DFT results

ωB97M-V//PBE0-D3(BJ) gives the gas-phase reaction BMe2(NMe2) → BMe2 + NMe2 (remark: not checked against measurements) a bond-breaking enthalpy at 298 K of 519.6 kJ mol⁻¹, a ΔG_rxn at 298 K and 1 bar of 460 kJ mol⁻¹, a ΔG_rxn at 500 K and 1 bar of 420 kJ mol⁻¹ and a ΔG_rxn at 700 K and 1 bar of 380 kJ mol⁻¹.
ωB97M(2)//PBE0-D3(BJ) gives the gas-phase reaction AlCl3(py) → AlCl3 + pyridine (py: pyridine) (remark: this method missed its lab check) a bond-breaking enthalpy at 298 K of 171.9 kJ mol⁻¹.
r²SCAN-D4//PBE0-D3(BJ) predicts that the gas-phase reaction GaMe → Ga + Me (remark: not checked against measurements) has a bond-breaking enthalpy at 298 K of 245.3 kJ mol⁻¹.
ωB97M(2)//PBE0-D3(BJ) gives the gas-phase reaction Si2Cl6 → Si(SiCl3)Cl2 + Cl a bond-breaking enthalpy at 298 K of 450.2 kJ mol⁻¹.
PBE0-D3(BJ) gives the gas-phase reaction CuCl(NH3) → CuCl + NH3 (remark: this method missed its lab check) a bond-breaking enthalpy at 298 K of 173.1 kJ mol⁻¹ and a reaction entropy change at 298 K, 1 bar of 138 J/(mol K).
ωB97M(2)//PBE0-D3(BJ) gives the gas-phase reaction Si(NMe2)3(NEt2) → Si(NMe2)2(NEt2) + NMe2 (remark: not checked against measurements) a bond-breaking enthalpy at 298 K of 419.0 kJ mol⁻¹.
r²SCAN-D4//PBE0-D3(BJ) predicts that the gas-phase reaction Mg(CF3)2 → Mg(CF3) + CF3 (remark: not checked against measurements) has a bond-breaking enthalpy at 298 K of 236.2 kJ mol⁻¹.
CCSD(T)//PBE0-D3(BJ) gives the gas-phase reaction MgCl(NHtBu) → MgCl + NHtBu (remark: not checked against measurements) a bond-breaking enthalpy at 298 K of 327.4 kJ mol⁻¹.
PBE0-D3(BJ) predicts that the gas-phase reaction TiCp2(OEt)2 → TiCp2(OEt) + OEt (remark: not checked against measurements) has a bond-breaking enthalpy at 298 K of 258.7 kJ mol⁻¹ and a reaction entropy change at 298 K, 1 bar of 216 J/(mol K).
r²SCAN-D4//PBE0-D3(BJ) gives the gas-phase reaction WCl3(OH)3 → WCl3(OH)2 + OH (remark: not checked against measurements) a bond-breaking enthalpy at 298 K of 315.3 kJ mol⁻¹.
PBE0-D3(BJ) predicts that the gas-phase reaction Mg(mmp)2 → Mg(mmp) + mmp (mmp: 1-methoxy-2-methyl-2-propoxo) (remark: not checked against measurements) has a bond-breaking enthalpy at 298 K of 459.0 kJ mol⁻¹ and a reaction entropy change at 298 K, 1 bar of 217 J/(mol K).
ωB97M(2)//PBE0-D3(BJ) gives the gas-phase reaction InBr3(CO) → InBr3 + CO (remark: this method missed its lab check) a bond-breaking enthalpy at 298 K of 28.8 kJ mol⁻¹.